Simulation summary

Calculations on InNi2Ti in P4/mmm, no. 123 with PBEsol (remark: without LO-TO splitting) yield a highest zone-center phonon frequency of 286 cm-1.

Calculations on KO (potassium peroxide) in Cmce, no. 64 (ε_[100] = -1.5%, uniaxial) with r2SCAN yield a mean electron effective mass of 1.00 m_e.

With mBJ, we obtain for Cd4PbSe5 in Imm2, no. 44 a computed band gap of 2.05 eV.

With GFN1-xTB (tight binding), we obtain for SiGe4C3 in I-42m, no. 121 (+4.5% biaxial strain parallel to (100), zero out-of-plane strain) an energy relative to the unstrained cell of 48.59 meV/atom and a mean in-plane stress, positive in tension of 10.36 GPa.